Relaxed structures from a DFT study of Bi on Nb's site at the 1/2⟨111⟩ screw dislocation in Nb (Im-3m)

They can include metastable forms and reference structures, such as a clean host or a free molecule. Learned potentials proposed many of the starting structures, and made any amorphous part.

The defect in the perfect supercell (BiNb215), relaxed in PBEsol with the first 36 atoms held:
216
Lattice="21.3781 0 -0.9448 12.0252 20.8283 0 0 0 8.5031" pbc="T T T"
Nb 8.017 9.257 0
Nb 12.025 11.571 0
Nb 24.05 13.886 0
Nb 20.042 16.2 0
Nb 10.689 9.257 0.945
Nb 6.681 11.571 0.945
Nb 18.706 13.886 0.945
Nb 22.714 16.2 0.945
Nb 9.353 6.943 1.89
Nb 9.353 11.571 1.89
Nb 21.378 13.886 1.89
Nb 21.378 18.514 1.89
Nb 8.017 9.257 2.834
Nb 12.025 11.571 2.834
Nb 24.05 13.886 2.834
Nb 20.042 16.2 2.834
Nb 10.689 9.257 3.779
Nb 6.681 11.571 3.779
Nb 18.706 13.886 3.779
Nb 22.714 16.2 3.779
Nb 9.353 6.943 4.724
Nb 9.353 11.571 4.724
Nb 21.378 13.886 4.724
Nb 21.378 18.514 4.724
Nb 8.017 9.257 5.669
Nb 12.025 11.571 5.669
Nb 24.05 13.886 5.669
Nb 20.042 16.2 5.669
Nb 10.689 9.257 6.614
Nb 6.681 11.571 6.614
Nb 18.706 13.886 6.614
Nb 22.714 16.2 6.614
Nb 9.353 6.943 7.558
Nb 9.353 11.571 7.558
Nb 21.378 13.886 7.558
Nb 21.378 18.514 7.558
Nb 8.019 0.001 -0.001
Nb 4.005 2.317 -0.003
Nb 12.022 2.313 0.013
Bi 20.042 2.314 0
Nb 8.019 4.629 -0.001
Nb 16.02 4.635 -0.002
Nb 4.018 6.949 0.003
Nb 12.021 6.944 0.001
Nb 20.042 6.959 0
Nb 16.031 9.263 -0.011
Nb 24.053 9.266 0.01
Nb 20.042 11.576 -0.001
Nb 8.017 13.879 0
Nb 16.034 13.885 -0.001
Nb 12.025 16.189 0.004
Nb 28.055 16.191 -0.01
Nb 16.041 18.512 0.004
Nb 24.047 18.512 0
Nb 28.045 20.819 0
Nb 10.687 0 0.946
Nb 6.684 2.315 0.932
Nb 14.7 2.311 0.949
Nb 2.686 4.638 0.945
Nb 10.687 4.628 0.947
Nb 6.684 6.945 0.945
Nb 14.69 6.945 0.941
Nb 22.712 6.944 0.947
Nb 18.706 9.268 0.942
Nb 14.698 11.572 0.947
Nb 22.714 11.578 0.945
Nb 10.689 13.881 0.946
Nb 26.723 13.885 0.945
Nb 10.689 18.498 0.945
Nb 18.71 18.513 0.944
Nb 26.713 18.508 0.942
Nb 14.711 20.822 0.947
Nb 18.657 4.715 0.973
Nb 14.7 16.194 0.956
Nb 30.678 20.74 0.983
Nb 1.436 2.313 1.922
Nb 9.353 2.315 1.89
Nb 17.363 2.313 1.893
Nb 5.351 4.636 1.884
Nb 13.355 4.63 1.891
Nb 21.384 4.639 1.891
Nb 17.347 6.98 1.905
Nb 5.349 9.261 1.891
Nb 13.359 9.259 1.888
Nb 21.379 9.268 1.889
Nb 17.369 11.575 1.888
Nb 25.388 11.575 1.888
Nb 13.362 13.881 1.889
Nb 9.355 16.188 1.887
Nb 17.373 16.197 1.892
Nb 25.382 16.197 1.888
Nb 13.361 18.516 1.892
Nb 29.373 18.469 1.905
Nb 17.377 20.823 1.886
Nb 25.38 20.823 1.892
Nb 8.021 -0.001 2.833
Nb 4.053 2.316 2.848
Nb 12.024 2.313 2.837
Nb 8.019 4.63 2.834
Nb 16.031 4.622 2.83
Nb 24.05 4.635 2.829
Nb 12.023 6.946 2.837
Nb 20.046 6.948 2.83
Nb 4.014 6.95 2.834
Nb 16.032 9.257 2.83
Nb 24.051 9.262 2.834
Nb 20.042 11.577 2.835
Nb 8.016 13.881 2.834
Nb 16.035 13.887 2.836
Nb 12.026 16.19 2.836
Nb 28.058 16.197 2.833
Nb 16.041 18.509 2.834
Nb 24.048 18.511 2.837
Nb 12.031 20.818 2.84
Nb 28.056 20.826 2.83
Nb 20.041 2.314 2.892
Nb 10.686 0 3.78
Nb 6.683 2.314 3.775
Nb 14.687 2.311 3.782
Nb 10.686 4.629 3.78
Nb 18.702 4.635 3.794
Nb 6.683 6.947 3.78
Nb 14.69 6.941 3.782
Nb 22.721 6.958 3.778
Nb 18.71 9.264 3.78
Nb 14.695 11.576 3.78
Nb 22.716 11.577 3.779
Nb 10.689 13.881 3.779
Nb 26.72 13.88 3.779
Nb 14.701 16.199 3.781
Nb 10.694 18.507 3.775
Nb 18.709 18.512 3.781
Nb 26.715 18.511 3.785
Nb 14.698 20.823 3.776
Nb 30.729 20.82 3.794
Nb 1.343 2.315 4.737
Nb 9.353 2.314 4.724
Nb 17.363 2.313 4.712
Nb 5.344 4.636 4.725
Nb 13.36 4.634 4.722
Nb 21.38 4.637 4.709
Nb 17.364 6.954 4.722
Nb 5.347 9.262 4.725
Nb 13.358 9.261 4.722
Nb 21.372 9.267 4.72
Nb 17.367 11.575 4.725
Nb 25.389 11.577 4.724
Nb 13.364 13.882 4.724
Nb 9.359 16.189 4.728
Nb 17.373 16.196 4.726
Nb 25.384 16.195 4.723
Nb 13.368 18.503 4.726
Nb 29.388 18.499 4.726
Nb 17.371 20.823 4.727
Nb 25.387 20.821 4.723
Nb 20.043 2.314 5.612
Nb 8.02 0 5.668
Nb 4.019 2.318 5.666
Nb 12.023 2.315 5.673
Nb 8.019 4.629 5.668
Nb 16.033 4.633 5.672
Nb 4.016 6.946 5.663
Nb 12.022 6.945 5.667
Nb 20.037 6.95 5.674
Nb 16.03 9.258 5.668
Nb 24.051 9.26 5.67
Nb 20.042 11.576 5.669
Nb 8.015 13.88 5.669
Nb 16.036 13.881 5.668
Nb 12.022 16.192 5.668
Nb 28.059 16.195 5.669
Nb 16.041 18.516 5.666
Nb 24.048 18.511 5.668
Nb 12.028 20.822 5.654
Nb 28.059 20.822 5.674
Nb 2.675 0.006 6.618
Nb 10.686 -0.001 6.614
Nb 6.682 2.316 6.612
Nb 14.653 2.313 6.6
Nb 2.675 4.631 6.618
Nb 10.685 4.63 6.615
Nb 18.7 4.639 6.608
Nb 6.683 6.946 6.611
Nb 14.691 6.948 6.614
Nb 22.736 6.988 6.598
Nb 18.705 9.267 6.613
Nb 14.696 11.57 6.612
Nb 22.715 11.576 6.614
Nb 10.689 13.88 6.613
Nb 26.721 13.882 6.615
Nb 14.699 16.199 6.619
Nb 10.685 18.508 6.619
Nb 18.708 18.511 6.611
Nb 26.716 18.506 6.614
Nb 30.725 20.818 6.613
Nb 17.27 2.315 7.526
Nb 21.432 4.717 7.52
Nb 13.384 18.477 7.544
Nb 5.351 -0.001 7.557
Nb 1.343 2.315 7.556
Nb 9.352 2.314 7.558
Nb 5.351 4.634 7.556
Nb 13.354 4.634 7.562
Nb 17.37 6.941 7.556
Nb 5.349 9.26 7.56
Nb 13.358 9.26 7.556
Nb 21.376 9.269 7.561
Nb 17.369 11.576 7.559
Nb 25.387 11.572 7.558
Nb 13.362 13.882 7.56
Nb 9.352 16.188 7.559
Nb 17.372 16.198 7.56
Nb 25.382 16.196 7.557
Nb 29.397 18.513 7.556
Nb 25.38 20.821 7.564
Nb 12.075 20.741 8.475
